* AlVMn2 (Fm-3m), (1 1 0) facet, top layer AlVMn2, then AlVMn2: r²SCAN specific surface energy 1.94 J/m2
* HfS3 (Cmcm), Br_S, Wyckoff position 4c at (0, 0.72, 0.25), growth conditions giving the defect its lowest formation energy: r²SCAN+rVV10 with HSE06 band edges ΔEf(q = +1) with the Fermi energy at the VBM 0.51 eV, ΔEf(q = 0) with the Fermi energy at the VBM 2.10 eV, ΔEf(q = -1) with the Fermi energy at the VBM 3.08 eV, ΔEf(q = -2) with the Fermi energy at the VBM 5.02 eV, ΔEf(q = -3) with the Fermi energy at the VBM 6.60 eV
* CdMgO2 (R-3m), (10-17) facet, top layer a half layer of Cd, then O, from the bulk band edges: HSE06 IP 5.39 eV
* Y2Ba3O6 (I4/mmm), (0 0 1) facet, top layer O, then Ba, from the bulk band edges: r²SCAN EA 1.28 eV
* CsOH (Pnma), C_O, at the defect's most favorable μ limit: r²SCAN with HSE06 band edges (remark: further charges may be stable) ΔEf(q = +3) with the Fermi energy at the VBM -3.75 eV, ΔEf(q = +2) with the Fermi energy at the VBM -2.35 eV, ΔEf(q = +1) with the Fermi energy at the VBM 0.84 eV, ΔEf(q = 0) with the Fermi energy at the VBM 4.46 eV, ΔEf(q = -1) with the Fermi energy at the VBM 8.66 eV, ΔEf(q = -2) with the Fermi energy at the VBM 14.11 eV
* NaFe3(SO4)2(OH)6 (C2), neutral O vacancy, site 4c at 0.1 0.48 0.4, O-rich: r²SCAN+U ΔM_tot 0.0 Bohr magnetons
* Al3.778Rh0.222C3 (R-3m), random alloy: r²SCAN (remark: Its Rh was calculated without spin, though such an ion may have a moment. In our three tests the state with spin was the lower, so these values may be a wrong state's) volume per atom 11.5 Å^3/atom
* Nb4CuC2S4 (P3m1): r²SCAN+rVV10 layer thickness between outermost atomic planes 14.65 Å, strain ε of the layer when freed from the bulk 0.0 %, center-to-center distance between adjacent layers in the bulk 17.66 Å, shortest distance between atoms in adjacent layers 3.57 Å
* zinc blende BAs, He diffusing interstitially, charge state 0: RPA+ on r²SCAN's orbitals (remark: this method missed its lab check) 3D migration barrier 1.28 eV
* α-SnO (P4/nmm), Ga on Sn's site next to Y on Sn's site: r²SCAN ε(2+/0) − Ev 0.08 eV
* C (Fd-3m), B on C's site next to B on C's site: HSE06 Eb (B_C (q = -1) + B_C (q = -1) + 2 h⁺ → (B_C-B_C) (q = 0), positive = bound) 1.80 eV, Eb (B_C (q = -1) + B_C (q = -1) + h⁺ → (B_C-B_C) (q = -1), positive = bound) 0.45 eV, Eb (B_C (q = -1) + B_C (q = -1) → (B_C-B_C) (q = -2), positive = bound) -2.28 eV
* rock-salt LuSe (Fm-3m), (110) surface, ending in LuSe over LuSe: r²SCAN isotropic surface stress f (tensile positive) 1.6 N/m
* cubic Y2O3, Hf_Y-Ca_Y: HSE06 (remark: the host may rearrange around Ca_Y(+1)) Eb (Fermi level at the host's own trapped hole's level, positive = bound) -0.08 eV
* SrCa2O3 (P-3m1), (21-32) surface, ending in SrCa2O3 over SrCa2O3: r²SCAN Δz of surface Ca (positive away from the slab center) -0.17 Å, Δz of surface Sr (positive away from the slab center) 0.12 Å
* 2H-MoS2 (P63/mmc), W on Mo's site next to a vacancy of Mo: HSE06 ε(0/−) − Ev 0.21 eV, Ec − ε(0/−) 1.22 eV, ε(−/2−) − Ev 0.73 eV, Ec − ε(−/2−) 0.71 eV
* quartz (SiO2) (P3_221), Na_i-Zr_Si: HSE06 (remark: the host may rearrange around Zr_Si–Na_i(-1)) metastable ε(0/−) − Ev 6.15 eV, metastable Ec − ε(0/−) 1.64 eV
* SnRhS (P2_1/c), (0 1 0) facet, top layer SnS, then Rh: r²SCAN specific surface energy 1.11 J/m2
* luzonite-type GaIn3As4 (P-43m), (2 1 0) facet, top layer As, then 2 In, from the bulk band edges: HSE06 IP 4.94 eV
* HIO3 (P212121), neutral O vacancy, site 4a at 0.07 0.97 0.26, O-rich: r²SCAN+rVV10 formation energy 1.51 eV
* GaInN2 (I-42d), Si_Ga, chemical potential limit: equilibrium with host decomposition phases: r²SCAN with HSE06 band edges (remark: Its formation energy is below zero at every Fermi level, so either the crystal takes up this defect in bulk, or a competing phase that would limit it isn't listed) ΔEf(q = +1) with the Fermi energy at the VBM -1.78 eV, ΔEf(q = 0) with the Fermi energy at the VBM -0.29 eV
* SrV(PO4)2 (C2/m), (001) surface, ending in half a plane of Sr over O: r²SCAN+U V magnetic moment (topmost sites, within atomic spheres) 0.79 Bohr magnetons
* ScAgBaSe2S (Cmcm), (0 0 1) facet, top layer a half layer of BaAgS, then Se, from the bulk band edges: HSE06 IP 4.43 eV
* NiMg7O8 (P4/mmm), (0 0 1) facet, top layer MgNiO2, then Mg2O2, from the bulk band edges: r²SCAN+U IP 5.41 eV
* Rh3RuLa2As4 (P-4m2), (1 0 0) facet, top layer LaRh2As2, then LaRuRhAs2: r²SCAN workfunction 3.99 eV